Calculated properties

DFT (r2SCAN) run on Cu7Al in Fm-3m finished: ΔEf = -0.09 eV atom⁻¹
r²SCAN+rVV10 run on Cs3PdF5 in Cmcm finished: ΔEf = -2.49 eV atom⁻¹
r²SCAN+rVV10 run on cubic BiSr3Br3 in Pm-3m, No. 221 finished: ΔEf = -1.95 eV atom⁻¹
DFT (PBE) run on hexagonal Mg3N in P63/mmc, No. 194 finished: ΔEf = -0.37 eV atom⁻¹
DFT (r2SCAN) run on triclinic NaSbIF3 in P-1, No. 2 finished: ΔEf = -2.20 eV atom⁻¹
r²SCAN+U run on monoclinic Mo3KO9 in C2/m, No. 12 finished: ΔEf = -1.87 eV atom⁻¹
DFT (r2SCAN) run on Ta2N in Pnnm finished: ΔEf = -1.00 eV atom⁻¹; vs lab value: Ta2N (phase not stated): formation enthalpy -65 kcal/mol, or -0.94 eV/atom (298 K)
DFT (r2SCAN) run on RhInSn in F-43m finished: ΔEf = -0.41 eV atom⁻¹
vdW-DF-cx run on rhombohedral PdTe in R-3m, No. 166 finished: ΔEf = -0.28 eV atom⁻¹; vs lab value: PdTe (P63/mmc): formation enthalpy -9 kcal/mol, or -0.195 eV/atom (298 K)
DFT (r2SCAN) run on NaCaTi2VSiO10 in C2 finished: ΔEf = -3.06 eV atom⁻¹
r²SCAN+D4 run on WOBr2Cl2 in C2/m finished: ΔEf = -1.21 eV atom⁻¹
r²SCAN+rVV10 run on trigonal ZrSeS in P-3m1, No. 164 finished: ΔEf = -1.68 eV atom⁻¹
DFT (r2SCAN) run on Zr2TiN3 in P-3m1 finished: ΔEf = -1.90 eV atom⁻¹
r²SCAN+rVV10 run on orthorhombic AgLuSe2 in P212121, No. 19 finished: ΔEf = -1.35 eV atom⁻¹
DFT (PBE) run on tetragonal Ni4Nb in I4/m, No. 87 finished: ΔEf = -0.21 eV atom⁻¹
DFT (r2SCAN) run on orthorhombic KNbO4H2 in Ama2, No. 40 finished: ΔEf = -2.10 eV atom⁻¹